First-principles data

When an O atom (bonded to 1 In, 2 Ga and 1 Zn; 3.44 Å from the defect) at an O vacancy (charge +2; the missing O was bonded to 2 In and 2 Zn; nearest metals Zn at 1.6 Å, Zn at 1.9 Å, In at 2.5 Å, In at 2.6 Å and Ga at 3.0 Å) in amorphous InGaZnO4 (cooled at 270 K/ps) is calculated with r²SCAN (remark: such values missed their lab check; a learned potential made the glass; includes a lasting rearrangement of the glass), the NQCC C_Q for ¹⁷O is 2.69 MHz and the EFG asymmetry parameter η is 0.34.